- orthorhombic MnFe₈Rh₃(103) surface (Pmmm, no. 47): r²SCAN surface formation energy 2.4 J/m2
- TaAs4 (C2/c), (100) surface: r2SCAN+rVV10 surface formation energy 0.7 J/m2
- cubic ScAgSn(100) surface (F4̄3m, no. 216): r²SCAN surface formation energy 1.2 J/m2
- HBO2 (C2), (20-1) surface: r²SCAN (remark: perhaps lowered by a distortion) surface formation energy 0.3 J/m2
- monoclinic Ag₃In₈Ga(130) surface (C2, no. 5): r²SCAN surface formation energy 0.6 J/m2
- orthorhombic Cu₂MgSiSe₄(110) surface (Pmn2₁, no. 31): r²SCAN surface formation energy 0.3 J/m2
- orthorhombic LiGa₂(010) surface (Imma, no. 74): r²SCAN surface formation energy 0.6 J/m2
- tetragonal Bi₂Ti₂O₇(101) surface (P4₁, no. 76): r²SCAN surface formation energy 0.8 J/m2
- trigonal Co₄Ga₂O₉(101̄4) surface (P3̄c1, no. 165), spin polarisation off: r²SCAN surface formation energy 2.2 J/m2
- ErScZr2Ru4 (P4/mmm), (102) surface: r²SCAN surface formation energy 2.3 J/m2
- monoclinic Ag₂InGaTe₂Se₂(101̄) surface (C2, no. 5): r²SCAN surface formation energy 0.3 J/m2
- tetragonal La₂Rh₃PdGe₄(102) surface (P4̄m2, no. 115): r²SCAN surface formation energy 1.1 J/m2
- GeSi (R-3m), (10-17) surface: r²SCAN (remark: may be polar) surface formation energy 1.4 J/m2
- tetragonal Na₂BaO(112) surface (P4/nmm, no. 129): r²SCAN surface formation energy 0.3 J/m2
- rhombohedral K₂NaMoO₃F₃(011̄2) surface (R3, no. 146): r2SCAN+rVV10 surface formation energy 0.6 J/m2
- CTe2 (Cmce), (112) surface: r2SCAN+rVV10 surface formation energy 0.2 J/m2
- Y2Au6Cd (I4/mmm), (110) surface: GGA-PBEsol surface formation energy 0.9 J/m2
- monoclinic PoTe(010) surface (P2, no. 3): r2SCAN+rVV10 surface formation energy 0.3 J/m2
- orthorhombic Rb₂CdGe(110) surface (Cmcm, no. 63): r²SCAN surface formation energy 0.3 J/m2
- TiNbO4 (P21212), (101) surface: r²SCAN surface formation energy 1.1 J/m2
- tetragonal CsGa₅Te₈(301) surface (I4̄m2, no. 119): r2SCAN+rVV10 (remark: may be polar) surface formation energy 0.5 J/m2
- BiInO3 (R3c), (0001) surface: r²SCAN (remark: may be polar) surface formation energy 1.2 J/m2
- ReRuAl (P4mm), (110) surface: GGA-PBEsol surface formation energy 2.8 J/m2
- YTaIr2Sb2 (Pmn21), (100) surface: r²SCAN surface formation energy 1.6 J/m2